## AuAg2Ba6O in No. 14
DFT (r2SCAN) results
number of 2p electrons per oxygen atom in filled states: 5.4
band center ε_2p − EF of occupied O states: -3.71 eV

## SnMn3 in No. 225
DFT (r2SCAN) results
remark: elastically unstable
density: 7.20 g/cm3

## InPd2Ba5 in No. 140
DFT (r2SCAN) results
bulk modulus: 23 GPa

## SiTe in No. 8
r2SCAN+rVV10 results
closest Si–Si contact distance: 2.36 Å
shortest Si–Te distance: 2.53 Å